orthorhombic TiV2O4 [Fmm2, #42]
functional: r2SCAN+U
largest atomic moment: 2.02 μB
magnetisation: 0.00 T
lead of parallel spins over the best other order: -279.8 meV per magnetic atom

orthorhombic MgBH3 [Pnma, #62]
functional: r2SCAN meta-GGA
density: 1.42 g/cm³
energy above competing phases: 89 meV/atom
cohesive energy: 3.16 eV/atom

Cs12Ag2S5 [I4/mmm], (107) surface
functional: r2SCAN meta-GGA
surface energy: 0.1 J/m2

orthorhombic Li4Be3O5 [Imm2, #44]
functional: HSE06 hybrid DFT
calculated band gap: 7.7 eV

monoclinic TiCu3P2 [P2_1/c, #14]
functional: r2SCAN+rVV10
volume: 13 Å³/atom

LiBe4P3 [Cmcm]
functional: HSE06 hybrid DFT
calculated band gap: 1.4 eV

triclinic Ba2CuTaTe5 [P-1, #2]
functional: r2SCAN meta-GGA
volume: 34 Å³/atom

orthorhombic Cr3GaC [Cmcm, #63], (011) surface plane
functional: r2SCAN meta-GGA
surface energy: 2.0 J/m2

monoclinic TcAs4 [Cc, #9], (13-2) surface plane
functional: r2SCAN meta-GGA
remark: may be polar
surface energy: 0.9 J/m2

ZnHf2O5 [Pnma]
functional: PET-MAD, harmonic, on a structure that the potential relaxed and DFT didn't
lowest optical phonon at Γ (negative if imaginary) by a learned potential: 14 cm⁻¹
highest phonon at Γ without the LO shift by a learned potential: 735 cm⁻¹
lowest phonon among the waves that double the cell (negative if imaginary) by a learned potential: 17 cm⁻¹
most imaginary phonon (negative, or 0 if there is none) by a learned potential: 0 cm⁻¹
top of the phonon spectrum by a learned potential: 737 cm⁻¹
mean phonon frequency by a learned potential: 352 cm⁻¹

tetragonal FeGa [P4/mmm, #123]
functional: r2SCAN meta-GGA
largest atomic moment: 2.61 μB
magnetisation: 0.00 T
size of the spin polarisation at Fermi level: 0.00 %
lead of parallel spins over the best other order: -134.2 meV per magnetic atom

monoclinic CaB2H8 [C2, #5]
functional: HSE06 hybrid DFT
calculated band gap: 5.0 eV

orthorhombic HfFe4Si2 [Pnnm, #58], (010) surface plane
functional: r2SCAN meta-GGA
work function: 4.0 eV

triclinic BiCoGeO5 [P-1, #2]
functional: r2SCAN+U+rVV10
energy of formation: -1.5 eV/atom

monoclinic Ni2Sb2Se5 [C2/m, #12]
functional: r2SCAN+rVV10
volume: 22 Å³/atom

orthorhombic Ca2FeRh4B4 [Fmmm, #69]
functional: r2SCAN meta-GGA
bulk modulus: 156 GPa